[PBEsol] layered hexagonal (held flat) Al0.83Sc0.17N with Gd on 2.08% of the cation sites, stress-free, one quasi-random Al39Sc8GdN48 cell (remark: not checked against measurements): energy difference from the wurtzite phase, E − E_wurtzite = 113.5 meV per formula unit
[HSE06 on r²SCAN geometries] amorphous InGaZnO4, O atom (bonded to 1 Ga and 3 Zn; to 1 Ga and 2 Zn without the defect; 3.26 Å from the defect) at an O vacancy holding one H (charge +1; as H on metal; the missing O was bonded to 1 In, 1 Ga and 2 Zn; nearest metals Ga at 1.9 Å, Zn at 2.3 Å, Zn at 2.4 Å, In at 2.5 Å and Zn at 3.2 Å) (remark: such values missed their lab check; a learned potential made the glass): C_Q (e²qQ/h) of ¹⁷O = 2.32 MHz
[optB86b-vdW] antiparallel bilayer of CdI2-type PbCl2 on InSe in AbbA BaC stacking, registry given bottom first, anions in caps, strained to a shared lattice constant a (remark: not checked against measurements): computed bandgap = 1.32 eV
[ωB97X-D3(BJ)] transition state of the gas-phase silylation Ir(CH2CHCHCH2)Cp + SiH4 → Ir(CH2CHCHCH2)(SiH3) + CpH, step 2 of 2 on the singlet surface: imaginary frequency magnitude = 822 1/cm, r_Ir–H (extra reactant–reactant bond) = 1.68 Å, bond order (Mayer) of the additional Ir···H bonding interaction between the reactants = 0.49, Σq_Hirshfeld (atoms of reactant 1) = 0.11 e
[ωB97M-V/SMD//B3LYP-D4] the aqueous cleavage of the Si-N bond of Si(NH2)3-NH2 (a cluster model of silicon nitride) by HCl, 3 further explicit waters, etchant at 1 mol/L, its parts already together, an alternative to the lowest path found, associative path (remark: this method missed its lab check; ωB97M-V's Si-N barriers are far below those from measured etch rates): ΔG‡ at 25 °C (maximum rise in G from the reactants or any prior minimum) = 58.0 kJ mol⁻¹
[HSE06] amorphous In-Ga-Zn-O (In:Ga:Zn = 3:1:1), O vacancy (charge +1; the missing O was bonded to 2 In and 1 Ga; nearest metals Ga at 1.9 Å, In at 2.2 Å, In at 2.6 Å, In at 3.5 Å and In at 3.7 Å) (remark: not checked against measurements; a learned potential made the glass; it may ionize in a larger cell): ΔE vs. the mean of the q+1 and q−1 charge states (state q never stable if ΔE > 0) = 0.56 eV
[scalar-relativistic r²SCAN] an isolated pair of neutral Mn and I atoms, lowest electronic state found, spin-unrestricted: spin-squared expectation value ⟨S²⟩ at 2.2 Å = 12.01
[LAK on r²SCAN geometries] amorphous In-Zn oxide (In:Zn = 1:3), O atom (bonded to 1 In and 4 Zn; 3.07 Å from the defect) at an O vacancy (charge +2; the missing O was bonded to 3 In and 1 Zn; nearest metals Zn at 1.7 Å, In at 2.6 Å, In at 2.7 Å, In at 2.8 Å and Zn at 3.2 Å) (remark: such values missed their lab check; a learned potential made the glass; includes a lasting rearrangement of the glass): C_Q (e²qQ/h) of ¹⁷O = 1.43 MHz
[DD-PBE0 on HSE06 geometries] alpha-Al2O3, F–vacancy defect pair (F_O–V_Al), charge state -1, total spin 1/2, approximate point group C1: combined contribution of all aluminum atoms to the net spin magnetisation = -0.01 electrons, combined contribution of all fluorine atoms to the net spin magnetisation = 0.00 electrons, combined contribution of all oxygen atoms to the net spin magnetisation = 1.01 electrons
[r2SCAN] amorphous indium gallium zinc oxide (In:Ga:Zn = 1:2:1 in atomic ratio) with interstitial hydrogen, charge +1, hydroxyl O bonded to Ga at 1.96 and 2.11 Å and In at 2.39 Å, next O at 2.23 Å from H (remark: a learned potential made the glass; this method's wavenumbers just missed their lab check): ν_O-H (harmonic) = 3551 1/cm, d_O-H = 0.977 Å, net Bader charge of H = 0.60 e
[one-shot HSE06 on r²SCAN+rVV10 orbitals and geometries] free-standing SnO2 in the rutile structure (P42/mnm, (110) slab, thickness = 4 cation layers), -2% equibiaxial strain, adsorbate-free (remark: not checked against measurements; a one-shot gap may be too wide; the k-mesh can miss a band edge): electron affinity referenced to the mean vacuum level of the two surfaces = 6.20 eV, computed bandgap (counting any surface states) = 2.72 eV
[RPBE ΔSCF on r²SCAN+rVV10 geometries] clean (110)-oriented NiAl surface, Cl atom (bonded to Al and 2 Ni of the surface) of reacted SiCl4 (split into Cl3Si (on Al and Ni) and Cl (on Al and Ni)), coverage 1.08 × 10¹⁴ cm⁻² (remark: its lab check passed, but had no case like this; other products may be lower): Cl 2p3/2 binding energy (referenced to the Fermi level, calibrated to one measured line) = 198.90 eV